Calculated properties

Mn-for-Cu substitution at the (211) twin boundary in θ-CuAl₂, Cu substitutional site, 0.7 Å off the boundary plane, 1 solute/0.74 nm² by DFT (r2SCAN) (remark: not checked against measurements) => segregation energy from a substitutional site in bulk CuAl2 (negative if bound) -0.13 eV
S substituting for Al at the metastable form of the coincidence interface of Al-terminated θ-CuAl2(001) with N-terminated WC-type TaN(0001), substitution at the most compressed Al site, coverage one solute per 1.08 nm², 3 and 15 surface cells matched, relative rotation 15°, TaN strained 0.1% and -3.7% by DFT (r2SCAN) (remark: not checked against measurements; an idealized interface, with no sites tried inside the TaN; the clean interface may be only metastable; a lower structure may exist; the solute relaxes over 1 Å off that site) => segregation energy from a substitutional site in bulk CuAl2 (negative if bound) 0.86 eV